{"formula": "barium nickel boride (BaNi₁₂B₆)", "sg": "R3̄m, #166", "xc": "r2SCAN", "shear modulus [GPa]": 98, "Young's modulus [GPa]": 248}
{"formula": "gadolinium silver selenide (GdAgSe₂)", "sg": "R3̄m, #166", "xc": "r2SCAN", "shear modulus [GPa]": 17, "Young's modulus [GPa]": 46}
{"formula": "Ta3Sn", "sg": "Pm-3n", "case": "no spin", "xc": "r2SCAN", "shear modulus [GPa]": 37.6, "Young's modulus [GPa]": 106}
{"formula": "yttrium bismuth sulfide (Y₃BiS₆)", "sg": "P2₁/m, #11", "xc": "r²SCAN+rVV10", "remark": "no self-trapped carrier was found", "self-trapping energy of the hole polaron [eV]": 0.00}
{"formula": "Sc-Nb-Ni-Sn compound ScNbNi₂Sn₂", "sg": "I4̄2d, #122", "case": "(001) slab, NSP calculation", "xc": "r2SCAN", "specific surface energy [J m-2]": 1.98}
{"formula": "Rb₂HgCl₂F₂", "sg": "I4/mmm, #139", "xc": "r2SCAN", "electron density-of-states effective mass [m0]": 0.60, "hole density-of-states effective mass [m0]": 6.83, "smallest splitting between the lowest and next conduction bands near the conduction band minimum [eV]": 3.83, "effective electron mass mn* in the direction of lowest mass [m0]": 0.47, "maximum directional electron effective mass [m0]": 0.69, "energy separation between the CBM and the opposite-spin conduction band edge [eV]": 0.00}
{"formula": "calcium copper hafnium sulfide (Ca₂Cu₂HfS₅)", "sg": "C2/m, #12", "xc": "HSE06", "p-type Fermi surface complexity factor calculated with the HSE06 hybrid functional": 1.4, "hole mass mh along the lowest-mass direction with the HSE06 hybrid functional [m0]": 0.39, "HSE06 hole effective mass along the heaviest direction [m0]": 2.49, "minimum same-k energy spacing between the topmost valence band and the next near the valence band maximum in HSE06 [eV]": 0.08, "assured hole Fermi surface complexity factor (HSE06)": 1.4, "assured HSE06 hole DOS effective mass [m0]": 0.96}
{"formula": "tantalum vanadium oxide (TaVO₅)", "sg": "Pnma, #62", "case": "element: O", "xc": "r²SCAN+U", "energy to create one oxygen vacancy on a crystal facet [eV]": 3.34}
{"formula": "barium thorium sulfide (Ba₂ThS₄)", "sg": "I4̄2d, #122", "xc": "the study of doping limits (r²SCAN, against HSE06's band edges)", "VBM-referenced Fermi energy at the hole-doping limit [eV]": 0.99, "CBM energy minus n-type Fermi-level pinning energy [eV]": 0.63, "max(n-type doping limit below CBM, p-type doping limit above VBM) [eV]": 0.99}
{"formula": "β-Sr₂SiO₄", "sg": "P2₁/c, #14", "xc": "a fit to the RPA's screening (on r²SCAN's bands)", "range-separation parameter [Å⁻¹]": 1.42}
{"formula": "Ag₂₄RhP₇Te₃₂", "sg": "P1, #1", "xc": "r²SCAN+rVV10", "ΔEf [eV per atom]": 0.03}
{"formula": "zirconium cobalt silicide (Zr₄₈CoSi₁₅)", "sg": "P1, #1", "xc": "r2SCAN", "ΔEf [eV per atom]": -0.56}
{"formula": "titanium tungsten phosphide (TiWP₂)", "sg": "Imm2, #44", "xc": "r2SCAN", "net magnetization [μ_B/atom]": 0.00}
{"formula": "zinc rhodium tungsten nitride (Zn₁₇RhW₁₈N₃₆)", "sg": "C2/m, #12", "xc": "r²SCANh", "remark": "the magnetic order is undecided", "largest site-resolved magnetic moment [Bohr magnetons]": 0.66, "magnetization [T]": 0.02}
{"formula": "GdBiV2O8", "sg": "I-4m2", "xc": "r²SCAN+U", "shear modulus [GPa]": 43, "Young's modulus [GPa]": 116}
{"formula": "BaTeS₃", "sg": "Pnma, #62", "case": "(100) slab", "xc": "r²SCAN+rVV10", "specific surface energy [J m-2]": 0.38}
{"formula": "La-Pb compound La₅Pb₄", "sg": "Pnma, #62", "xc": "r2SCAN", "mean energy for a set of vacant lattice sites [eV]": 1.47}
{"formula": "lithium tin iodide (Li₂SnI₆)", "sg": "P3̄1c, #163", "xc": "HSE06", "calculated energy band gap [eV]": 1.40}
{"formula": "gallium selenide (Ga₂Se₅)", "sg": "C2/m, #12", "xc": "a fit to the RPA's screening (on r²SCAN's bands)", "range-separation parameter [Å⁻¹]": 1.20}
{"formula": "silver tin molybdenum selenide (Ag₃₂Sn₇MoSe₃₂)", "sg": "Cm, #8", "xc": "r²SCAN+rVV10", "remark": "the magnetic order is undecided", "net magnetization [μ_B/atom]": 0.03}
{"formula": "cadmium gallium telluride (CdGa₆Te₁₀)", "sg": "C2, #5", "xc": "G₀W₀@r²SCAN (with r²SCAN's spin-orbit coupling added)", "calculated smallest direct gap from G0W0 with spin-orbit coupling [eV]": 1.53, "calculated Eg,dir − Eg (G0W0+SOC) [eV]": 0.00}
{"formula": "La5As4Te", "sg": "Immm", "xc": "r²SCAN+rVV10", "mean atomic volume [Å³/atom]": 30.2}
{"formula": "magnesium zinc telluride (MgZnTe₂)", "sg": "P4̄m2, #115", "xc": "an optimally tuned hybrid (PBE-based)", "tuned fraction of short-range exact exchange [%]": 39.2, "Wannier function spread (tuning orbital) [Å²]": 2.86}
{"formula": "Mg-Cu-Au compound MgCu₃Au₄", "sg": "I4/mmm, #139", "case": "(116) slab", "xc": "r2SCAN", "specific surface energy [J m-2]": 1.13}